First-principles data

We ran PBEsol on MgHfBi (space group #69) and found that its near-Fermi-level density of states (DOS, window half-width ≈ 0.4 eV) is 0.454 states/eV per atom. We ran HISS on a neutral Sn monovacancy (VSn) (site 2 of 3) in Ca2CoSn8 (space group #123) (33-atom supercell) and found that its near-Fermi-level density of states (DOS, window half-width ≈ 0.4 eV) is 0.357 states/eV per atom. We ran r²SCAN on neutral interstitial N (N_i) in LaFe3Ge2 (space group #194) (36-atom supercell) and found that its near-Fermi-level density of states (DOS, window half-width ≈ 0.4 eV) is 0.620 states/eV per atom, its DOS spin polarization near EF is -27.63 % and its highest spin moment of any atom is 2.866 μB. When MgRh6Si4 (space group #187) is calculated with optB86b-vdW, the near-Fermi-level density of states (DOS, window half-width ≈ 0.4 eV) is 0.389 states/eV per atom. When Hf3CuGa3 (space group C2/m) is calculated with BEEF-vdW, the near-Fermi-level density of states (DOS, window half-width ≈ 0.4 eV) is 0.575 states/eV per atom. We ran MGGAC on a neutral Hf-on-Zr antisite defect (HfZr) (site 1 of 5) in HfZr12Zn3 (space group #123) (32-atom supercell) and found that its near-Fermi-level density of states (DOS, window half-width ≈ 0.4 eV) is 0.944 states/eV per atom. When Ge substituting for Rh in VRh (space group P4/mmm) (1 in 16) is calculated with HSEsol, the near-Fermi-level density of states (DOS, window half-width ≈ 0.4 eV) is 0.662 states/eV per atom. We ran vdW-DF on HfTi2Te4Se2 (space group #15) and found that its near-Fermi-level density of states (DOS, window half-width ≈ 0.4 eV) is 0.465 states/eV per atom. We ran r2SCAN+D3(BJ)-ATM on a neutral Y monovacancy (VY) (next to 3 Ge, 2 Se and 1 Te) in Y6Ge3Se2Te (space group #12) (36-atom supercell) and found that its near-Fermi-level density of states (DOS, window half-width ≈ 0.4 eV) is 0.314 states/eV per atom. When substitutional Ti on the Zr site (TiZr) (site 3 of 3) in Zr5Ru (space group #123) (substituted fraction x = 1/20) is calculated with r²SCAN, the near-Fermi-level density of states (DOS, window half-width ≈ 0.4 eV) is 1.079 states/eV per atom. We ran PBEsol on substitutional Ni on the Ga site (NiGa) in Heusler Co2MnGa (space group #225) (25% Ni doping) and found that its near-Fermi-level density of states (DOS, window half-width ≈ 0.4 eV) is 0.899 states/eV per atom, its DOS spin polarization near EF is 16.25 %, its total spin moment per cell is 18.76 μB and its highest spin moment of any atom is 2.675 μB. We ran HISS on a neutral Zn-on-Zr antisite defect (ZnZr) in ZrRh3Zn2 (space group #164) (36-atom supercell) and found that its near-Fermi-level density of states (DOS, window half-width ≈ 0.4 eV) is 0.284 states/eV per atom. When Sc3PdAg2 (space group P4/mmm) is calculated with BEEF-vdW, the near-Fermi-level density of states (DOS, window half-width ≈ 0.4 eV) is 0.967 states/eV per atom. We ran BEEF-vdW on Ta2Ti3C5 (space group #166) and found that its near-Fermi-level density of states (DOS, window half-width ≈ 0.4 eV) is 0.278 states/eV per atom. We ran rev-vdW-DF2 on I substituting for Te (site 2 of 3) in Pt4S2Se3Te3 (space group Pm) (16.7% I) and found that its near-Fermi-level density of states (DOS, window half-width ≈ 0.4 eV) is 0.335 states/eV per atom. We ran LAK on Sr2Pt2SiGe5 (space group #38) and found that its near-Fermi-level density of states (DOS, window half-width ≈ 0.4 eV) is 0.305 states/eV per atom.